{"compound": "niobium monophosphide", "space_group": "I41md, tetragonal", "system": "freestanding 1.75 nm (112) film, 16 atomic layers, unlike faces with the top one Nb-terminated, 300 K, current along [11-1]", "method": "PBEsol on rescaled r2SCAN geometries", "remark": "not checked against measurements; functionals differ widely on its moments", "ballistic Landauer conductance per unit width at μ − EF = -0.2 eV [G₀/nm]": 3.43, "ballistic Landauer conductance per unit width at μ − EF = -0.1 eV [G₀/nm]": 2.95, "ballistic Landauer conductance per unit width at μ − EF = +0.1 eV [G₀/nm]": 3.39, "ballistic Landauer conductance per unit width at μ − EF = +0.2 eV [G₀/nm]": 5.08}
{"compound": "purple gold", "space_group": "Fm-3m, cubic", "system": "freestanding 0.69 nm (111) film, 6 atomic layers, both faces Al-terminated and cut 0.87 Å above the next Au layer, 300 K, current along [1-21]", "method": "r2SCAN meta-GGA", "remark": "not checked against measurements", "ballistic electrical conductance per unit transverse length [G₀/nm]": 7.50, "specific ballistic conductance Gb/A [×10¹⁵ S/m²]": 0.838, "ballistic conductance per area normalized to the bulk value": 1.13, "(σ/τ)/(σ/τ)_bulk at equal constant τ": 0.776}